DFT results

crystal  symmetry  system  functional  remark  result
PtIrRuMo3  #38  -  N12  -  near-Fermi-level density of states (DOS, window half-width ≈ 0.4 eV) 0.860 states/eV per atom
MoFr2Cl6  #225  neutral francium monovacancy (V_Fr), 36 atoms per supercell, pure elements as reference  DFT-r2SCAN  doubtful: the cells may differ in a second way, such as a distortion that only some of them made, so their differences needn't come from the stated change  formation energy 4.27 eV
ordered Cd0.75Zn0.25S0.75Se0.25  #38  neutral cadmium self-interstitial (Cd_i), 32 atoms per supercell, pure elements as reference  DFT-PBEsol  -  formation energy 2.23 eV
ZrSnS4  -  Bi substituting for Sn in a sheet, 1 in 6  AM05  -  vacuum work function 6.57 eV
LaCrS3  Pnma  (010) surface, 3.8 Å film  DFT-HSE06  -  ionisation energy 5.78 eV
Ta3S4  #176  -  DFT-PBEsol  -  volume per atom 18.6 A^3/atom
rhombohedral graphite (carbon)  #166  phosphorus on a lattice site (P_C), 1 in every 64 substituted  DFT (LDA)  doubtful  total spin moment per cell 0.425 μ_B; highest spin magnetic moment among all atomic sites 0.034 μ_B
NbRu4CuAl4  Amm2  (010) surface, 8.4 Å film  r2SCAN+SOC  -  near-Fermi-level density of states (DOS, window half-width ≈ 0.2 eV) 0.442 states/eV per atom